{"formula": "CsSb2O6", "sg": "Fd-3m", "xc": "r2SCAN+rVV10", "bulk modulus [GPa]": 121}
{"formula": "Ag2CdGeS4", "sg": "I-42m", "xc": "r2SCAN", "bulk modulus [GPa]": 62}